{"formula": "CoNiCu (010)", "sg": "Imm2", "case": "film 7.0 angstroms in thickness", "xc": "GGA-PBE", "D(E) averaged from about 0.2 eV below to about 0.2 eV above EF [states/eV per atom]": 1.181, "electron spin polarization in an energy window around EF [%]": -73.46, "largest single-site spin moment (m_max) [μB]": 1.814}
{"formula": "FePt2Ni", "sg": "Pmmm", "xc": "GGA-PBEsol", "volume per atom [Å^3/atom]": 13}